formula; space group; system; method; remark; result
orthorhombic AlY2Si2; #71; -; PET-OMat-S (machine-learned potential); -; min. optical phonon freq. at Γ (imag. as negative) 125.6 cm-1
trigonal GaNbF6; #149; -0.8% biaxial strain in the (0001) plane; HSE03; -; calculated electronic band gap 3.8 eV
tetragonal Pb2ZnBeAs4; #121; -; DFT-PBEsol; without LO-TO splitting; highest optical phonon frequency at Γ 485 cm-1
monoclinic Os2O5; #12; -; optB86b-vdW; doubtful: it includes the strain energy of another functional's geometry; ΔE_f -1.0 eV/atom
monoclinic AlScSe2O6F2; #6; -; SevenNet-0 (machine-learned potential); -; min. optical phonon freq. at Γ (imag. as negative) 42.82 cm-1
tetragonal Ca2KCsAs2; #99; on the lattice of CsKCa2P2; DFT-PBEsol; -; static k value 12
tetragonal Sn2Fe; #123; -; hybrid DFT (HSE06); -; calculated electronic band gap 0.0 eV
orthorhombic Mo9W2Nb; #71; +1.5% biaxial strain in the (010) plane; DFT-PBEsol; -; average volume per atom 16 Å3/atom
orthorhombic Ga2PdLaSi; #44; -; DFT (r2SCAN); -; average volume per atom 19 Å3/atom
rhombohedral ScC3O6H3; #160; on the lattice of YC3O6H3; DD-RSH-CAM; -; calculated electronic band gap 7.4 eV
rhombohedral ZnMg3S2Te2; #160; -; hybrid DFT (HSE06); -; "mass per unit volume 3.536 g/cc; mean nearest-neighbour distance 2.501 Å; unit-cell parameter a 4.230 Å; unit-cell parameter c 41.61 Å; ⟨d⟩ from the Mg site to its 4 NNs 2.613 Å"
ilmenite-type MnNaCl3; -; -3% biaxial strain in the (11-20) plane; DFT-PBEsol; without LO-TO splitting; highest optical phonon frequency at Γ 256 cm-1
monoclinic Al3GaN4; #8; -1% biaxial strain in the (001) plane; DFT-PBEsol; -; average volume per atom 11 Å3/atom
orthorhombic Cu3PdLa2; #25; -; PET-OMat-S (machine-learned potential); without LO-TO splitting; highest optical phonon frequency at Γ 199 cm-1
Ti4WGa3; P4/mmm; -; hybrid DFT (HSE06); -; calculated electronic band gap 0.0 eV
trigonal Ca2SrO3; #164; at 12 GPa; DFT (r2SCAN); -; calculated direct gap E_g,dir 4.108 eV